Computed values

[r2SCAN+rVV10] BaCaZn (P4/nmm): net magnetic moment μ = 0.02 μB/atom